Computed values

Q: What does v2-sregTM give for rhombohedral Se6 Sn5 (R-3m)?
A: The density of states within about 0.4 eV of the Fermi level is 0.433 states/eV per atom.